Calculated properties

Formula, Symmetry, System, experiment, Functional, Result
cubic Pt7In, #225, -, -, DFT (r2SCAN), net magnetic moment μ 0.00 μB/atom
trigonal MnTi2Te6, #164, -, -, r2SCAN+rVV10, density ρ 6.21 g/cm^3; signed distance to the hull of all other phases (positive above) 10 meV per atom; cohesive energy per atom 3.83 eV/atom; DOS at the Fermi level 0.49 per eV per atom
AcCdInO4, Pnma, -, -, DFT (r2SCAN), density ρ 7.52 g/cm^3; signed distance to the hull of all other phases (positive above) 75 meV per atom; cohesive energy per atom 4.90 eV/atom
orthorhombic Ac2TiO2N2, #44, -, -, r2SCANh, atomic volume 15.1 Å³/atom
tetragonal LuZrOsZn, #129, -, -, DFT (r2SCAN), shear modulus G 52 GPa; elastic modulus 138 GPa
monoclinic germanium disulfide, #12, -, GeS2 (phase not stated): formation enthalpy -125.4 kJ/mol (298 K), DFT (PBE), E_form -0.20 eV/atom
cubic Ba4Ag3Ge20, #223, -, -, DFT (r2SCAN), density ρ 6.00 g/cm^3; signed distance to the hull of all other phases (positive above) -20 meV per atom; cohesive energy per atom 3.79 eV/atom; DOS at the Fermi level 0.31 per eV per atom
orthorhombic TiV2SnH2, #40, -, -, DFT (r2SCAN), E_form -0.31 eV/atom
K2Ag2SnSe4, Ibam, -, -, DFT (r2SCAN), E_form -0.76 eV/atom
RhPdPb, Pnma, -, -, DFT (r2SCAN), net magnetic moment μ 0.00 μB/atom
NaLiB2O4, P21/c, compare: mixture, -, PBEsol against the same mixture, E(compound) − E(competing-phase mixture) in PBEsol 46 meV per atom
tetragonal TaWB, #127, -, -, hybrid DFT (HSE06), calculated electronic band gap 0.00 eV
monoclinic PH5Cl4, #9, -, -, r2SCAN+D4, atomic volume 16.9 Å³/atom
hexagonal CsPbAs, #186, -, -, a fit to the RPA's screening (on r2SCAN's bands), inverse screening length 1.10 Å⁻¹
triclinic Ag2PdCl5, #2, -, -, hybrid DFT (HSE06), calculated minimum direct band gap 0.89 eV
LiBaBi, P63/mmc, -, -, DFT (PBE), net magnetic moment μ 0.00 μB/atom
monoclinic AuInSiSe4, #15, -, -, r2SCAN+rVV10, atomic volume 26.8 Å³/atom
LaNi2Ga2, I4/mmm, -, -, DFT (LDA), net magnetic moment μ 0.00 μB/atom
orthorhombic Na2Pd4GeSb, #31, -, -, DFT (r2SCAN), net magnetic moment μ 0.00 μB/atom
tetragonal K2MgCd3Bi4, #115, -, -, r2SCAN+rVV10, density ρ 6.71 g/cm^3; signed distance to the hull of all other phases (positive above) 19 meV per atom; cohesive energy per atom 2.08 eV/atom; DOS at the Fermi level 0.42 per eV per atom
Dy2NiO4, Cmce, -, -, r2SCAN+U, largest altermagnetic splitting between spin-up and spin-down bands 0.03 eV; mean altermagnetic band splitting 0.004 eV; energy by which the lowest altermagnetic ordering is favored over its best non-AM competitor -0.2 meV per magnetic atom
CuHgSeI, Pna21, -, -, r2SCAN+rVV10, E_form -0.24 eV/atom
trigonal LiMnGeF7, #147, -, -, r2SCAN+rVV10, density ρ 4.03 g/cm^3; signed distance to the hull of all other phases (positive above) 23 meV per atom; cohesive energy per atom 4.43 eV/atom
MnFeIrO6, P42nm, -, -, DFT (r2SCAN), net magnetic moment μ 0.67 μB/atom
SrLaTiMoO6, P21, -, -, DFT (r2SCAN), net magnetic moment μ 0.00 μB/atom
cubic Cs2BaSrCl6, #225, -, -, hybrid DFT (HSE06), calculated minimum direct band gap 6.14 eV
hexagonal Gd2NbB6, #191, -, -, DFT (PBE), calculated electronic band gap 0.00 eV
Cs3Sn2HO3, P-3m1, start: HSE06, -, derived from G₀W₀@HSE06, ΔE_g (G₀W₀ − HSE06) 1.02 eV
orthorhombic PtSn2O6, #58, spin-paired calculation, -, DFT (r2SCAN), density ρ 7.38 g/cm^3; cohesive energy per atom 4.63 eV/atom
orthorhombic cadmium aluminum selenide, #25, -, -, DFT (r2SCAN), E_form -0.91 eV/atom
BaNi3In5, P6/mmm, -, -, DFT (r2SCAN), net magnetic moment μ 0.04 μB/atom
cubic cesium zirconium chloride, #225, -, formation enthalpy -1992 kJ/mol (298 K), DFT (PBE), E_form -2.06 eV/atom